Calculations on TaN (P-6m2) (WC-type structure, in shear on (11-22) along [-1-123], other stresses relaxed) with DFT-r2SCAN yield a shortest Ta-N distance (among the unstrained crystal's neighbours, at the highest stress) of 2.14 Å and a longest Ta-N distance (among the unstrained crystal's neighbours, at the highest stress) of 2.42 Å.
Calculations on a defect pair of interstitial oxygen and a carbon dopant on a nitrogen site (Oᵢ–C_N) in β-Si₃N₄ (charge +2, C1 symmetry, local vibrational mode: the highest of 2, shared by the defect's O and C) with HSE06 at r2SCAN's lattice yield a harmonic wavenumber of 1266 cm-1.
Calculations on the gas-phase dissociation AlMe3(SMe2)⁺ → AlMe2(SMe2)⁺ + CH3 with ωB97M-V//ωB97X-D3(BJ) (remark: not checked against measurements) yield a dissociation energy at 0 K of 0.53 eV.
With B3LYP-D4/C-PCM with no outer waters, we obtain for [Ti(OH)₃(H₂O)₃] dissolved in water (geometry: octahedral, multiplicity: 2) a highest harmonic wavenumber of 3839 cm-1.